We ran HSE06 + SOC on holes in RbAsO2 (space group Pbcm) and found that its absolute Seebeck coefficient S(T = 300 K) at doping level N = 1e+18 cm⁻³ is 733 uV/K, its absolute Seebeck coefficient S(T = 300 K) at doping level N = 1e+19 cm⁻³ is 535 uV/K, its absolute Seebeck coefficient S(T = 300 K) at doping level N = 1e+20 cm⁻³ is 338 uV/K and its absolute Seebeck coefficient S(T = 300 K) at doping level N = 1e+21 cm⁻³ is 153 uV/K.
When Ta₂O₃(SeO₄)₂ (space group R3̄m, rhombohedral) is calculated with r²SCAN+rVV10 (remark: has imaginary modes; without LO-TO splitting), the highest Γ-point phonon frequency is 1084 1/cm.
When electron transport in SrSnO₃ (strontium stannate) (space group R3̄c, rhombohedral) is calculated with HSE06 + SOC, the absolute Seebeck coefficient S(T = 900 K) at doping level N = 1e+18 cm⁻³ is -491 uV/K, the absolute Seebeck coefficient S(T = 900 K) at doping level N = 1e+19 cm⁻³ is -296 uV/K and the absolute Seebeck coefficient S(T = 900 K) at doping level N = 1e+20 cm⁻³ is -123 uV/K.
We ran HSE06 + SOC on electron transport in ZrSi₂O₆ (space group C2/c, monoclinic) (remark: The electrons are so heavy that they may hop rather than move in bands, which the calculation assumes) and found that its absolute Seebeck coefficient S(T = 600 K) at doping level N = 1e+18 cm⁻³ is -816 uV/K, its absolute Seebeck coefficient S(T = 600 K) at doping level N = 1e+19 cm⁻³ is -618 uV/K, its absolute Seebeck coefficient S(T = 600 K) at doping level N = 1e+20 cm⁻³ is -420 uV/K and its absolute Seebeck coefficient S(T = 600 K) at doping level N = 1e+21 cm⁻³ is -219 uV/K.